Calculated properties

We ran r2SCAN on cubic Ba₂RhTaO₆ (space group Fm-3m) and found that its bulk modulus K is 178 GPa. We ran RPBE on the (110) surface plane of L21 UAu₂In and found that its hydrogen adsorption energy calculated with the RPBE functional is -0.04 eV, its RPBE Ead(CO) is -0.78 eV and its difference in adsorption energy (H minus CO) calculated with the RPBE functional is 0.74 eV. When LiZn2InO4 (space group I-4) is calculated with r²SCAN+rVV10, the net magnetic moment μ is 0.00 μB per atom. When the (01-1) surface of YPS4 (space group P-1) is calculated with r²SCAN+rVV10, the surface energy σ is 0.26 J/m2. We ran r²SCAN+rVV10 on the (001) surface plane of orthorhombic NaTh₄Ni₄ (space group Pmmn) (spin-unpolarized) and found that its electron work function is 2.88 eV. When CeTh2O6 (space group P-3m1) is calculated with r2SCAN, the E_form is -4.03 eV/atom. We ran r²SCAN+rVV10 on rhombohedral RbPrS₂ (space group R-3m) and found that its mass per unit volume is 4.08 g cm⁻³ and its decomposition energy (negative if stable) is -154 meV atom⁻¹. When InTaS2 (space group R-3m) is calculated with r2SCAN, the net magnetic moment μ is 0.00 μB per atom. We ran PBE on the (10-12) surface plane of hexagonal BaZnSi (space group P6₃/mmc) and found that its electron work function is 2.96 eV. When hexagonal PbThBr₆ (space group P-6) is calculated with r²SCAN+rVV10, the mass per unit volume is 6.21 g cm⁻³, the decomposition energy (negative if stable) is 10 meV atom⁻¹ and the cohesive energy Ec is 3.91 eV/atom. We ran r2SCAN on YMgNi (space group P-62m) and found that its mass per unit volume is 4.75 g cm⁻³, its cohesive energy Ec is 3.75 eV/atom and its electronic density of states at the Fermi level N(EF) is 0.913 per eV per atom. When orthorhombic ordered K₂Mg₀.₅Cd₀.₅O₂ (space group I222) is calculated with r2SCAN, the E_form is -1.58 eV/atom. When monoclinic Hf₅Ir₂Pt₉ (space group C2/m) is calculated with r2SCAN, the E_form is -1.04 eV/atom. We ran r2SCAN on rhombohedral YRhO₃ (space group R-3c) and found that its volume per atom is 11.4 Å^3/atom. We ran r2SCAN on cubic Ba₂ScSbO₆ (space group Fm-3m) and found that its volume per atom is 13.9 Å^3/atom. When ballistically displaced Cd in GaSb subjected to −2.2% strain is calculated with PBEsol Born-Oppenheimer dynamics with relativistic knock-on kinematics, the threshold electron energy for displacement is 240 keV. We ran r²SCAN+rVV10 on the (0001) surface plane of trigonal CeN₂H₂ (space group P-3m1) and found that its surface energy σ is 0.20 J/m2. We ran r2SCAN on tetragonal Ti₂CuAl₅ (space group P4/mmm) and found that its mass per unit volume is 4.08 g cm⁻³, its decomposition energy (negative if stable) is -15 meV atom⁻¹, its cohesive energy Ec is 4.34 eV/atom and its electronic density of states at the Fermi level N(EF) is 0.33 per eV per atom. When Cu2Te (space group Fm-3m) is calculated with HSE06+D3, the E_form is -0.04 eV/atom. In experiments on Cu2Te (phase not stated), the formation enthalpy is -41.8 kJ/mol (298.15 K). When garnet-type Sr₃Sc₂Ge₃O₁₂ is calculated with NEVPT2, the position of the Cr³⁺ ⁴T_2 absorption band is 1.84 eV and the energy of the ⁴T1(F) ligand-field band of trivalent chromium is 2.81 eV. We ran r²SCAN+rVV10 on tetragonal WOSe₂ (space group P4/nbm) and found that its volume per atom is 27.7 Å^3/atom. We ran evGW0 from r²SCAN on rhombohedral ordered Na₀.₅Li₀.₅ScO₂ (space group R-3m) and found that its evGW0 direct band gap is 8.02 eV. When the Zr₃Si₅–Si junction (Ga fraction 1/3 in atomic layer 1, doping density N = 3 × 10²⁰ cm⁻³) is calculated with our DFT code (LDA), the W_sep is 2.82 J/m2, the depth of the Fermi energy within the bands of the slab itself is 0.0038 eV, the decimal logarithm of the specific contact resistivity ρc on the n-doped semiconductor is -9.40 Ω cm² and the log10 of ρc for the p-type contact is -8.57 Ω cm². We ran PBEsol on a Hᵢ center in orthorhombic ZrAl₆ (space group Cmmm) and found that its H binding energy (one added atom) is -0.42 eV, its ΔV on adding one H atom is 2.5 Å3 and its Δμ_tot of the cell upon incorporation of a single H atom is 0.00 μB. We ran PBEsol on orthorhombic Rh₃CuSn₂ (space group Cmmm) and found that its E_form is -0.33 eV/atom. When Pd/Cu/Pt(111) at +2% strain is calculated with VASP (RPBE), the εd − EF is -1.40 eV, the lowest swap energy with the first subsurface layer is 0.35 eV, the deviation of OH above the scaling line is 0.23 eV and the ORR overpotential is 0.660 V. We ran r2SCAN on tetragonal NaAlC (space group P4/nmm) and found that its calculated minimum direct band gap is 2.65 eV. We ran VASP (PBEsol with hybrid band edges) on Zn-doped InP (10^16.8 cm⁻³) grown at 480 °C with an anion share of 0.8 and found that its log10 p (cm^-3) is 16.78, its log₁₀(compensating charge density/cm⁻³) is 15.08 and its supersaturation Δμ is 0.0311 eV. We ran r²SCAN+rVV10 on the (100) surface plane of orthorhombic ordered ZnHf₀.₅Ti₀.₅N₂ (space group Pmn2₁) and found that its semilocal ionization energy is 4.44 eV and its E_vac − E_CBM (semilocal DFT) is 2.81 eV. When tetragonal Hf₃Te₂ (space group I4/mmm) is calculated with r2SCAN, the mass per unit volume is 10.20 g cm⁻³, the decomposition energy (negative if stable) is -41 meV atom⁻¹, the cohesive energy Ec is 5.42 eV/atom and the electronic density of states at the Fermi level N(EF) is 0.37 per eV per atom. When the Si-polar (111) surface of zinc-blende SiC at −2.5% applied strain with CN grafted on two-thirds of the sites and CH₃ on the rest is calculated with VASP (PBE) (remark: counted from the hydrogen-terminated face), the induced surface stress is -5.54 N/m. When BN: monolayer hexagonal BN with 1 O added, and 2 B and 1 N removed, structure c94c93 is calculated with our DFT code (PBEsol), the energy change from the start is -1.74 eV.